DFT results

| Compound | Space group | Case | Method | Result |
|---|---|---|---|---|
| tetragonal BeHgGe2As4 | I-4, No. 82 | - | r2SCAN | formation energy -0.09 eV/atom |
| orthorhombic MgZn2BeO4 | Pmn21, No. 31 | temperature: 300 | Boltzmann equation in r2SCAN | mean lattice thermal conductivity in r2SCAN at 300 K 21.5 W/(m K); lattice thermal conductivity in its worst direction at 300 K by the Boltzmann equation in r2SCAN 18.95 W/(m K); ratio of the best direction's lattice thermal conductivity to the worst's at 300 K by the Boltzmann equation in r2SCAN 1.24; mean width of the phonons, as a share of their frequency, at 300 K by the Boltzmann equation in r2SCAN 0.80 %; share of the lattice thermal conductivity that is tunnelling between modes at 300 K by the Boltzmann equation in r2SCAN 1.00 % |